WTa₅Ag₂ (P-4m2, no. 115)
functional: MACE-MPA-0 (machine-learned potential)
volume: 17.5 Å³ per atom

Al₇P₂Bi₃Sb₂ (Cm, no. 8)
functional: PET-MAD-S 1.6 (machine-learned potential)
volume: 27.7 Å³ per atom